Simulation summary

compound; case; theory; metastable (−/2−) charge transition level above the VBM [eV]
ferroelectric orthorhombic HfO2; vacancy–vacancy defect pair (V_O–V_Hf); r²SCAN; 0.68